DFT results

low-density non-crystalline InGaZnO4 (mass density 5.53 g/cm³), In atom (neighbours O at 2.03, 2.15, 2.15 and 2.31 Å; H at 1.81 Å; nearest metal Zn at 3.16 Å; 1.81 Å from the defect) at an O vacancy holding two H (charge 0; as two H on metals; the missing O was bonded to 2 In and 2 Zn; nearest metals In at 2.0 Å, Zn at 2.2 Å, In at 2.3 Å, Zn at 2.5 Å and Zn at 3.5 Å) by r²SCAN ΔSCF (remark: not checked against measurements; a learned potential made the glass) -> E_B(In 3d) − ⟨E_B(In 3d, defect-free film)⟩ 0.17 eV